Computed values

Crystal, Space group, Case, Method, Relative volume variation [%]
SnS2, R-3m, at 2 GPa, r2SCAN+D3(BJ), -5.592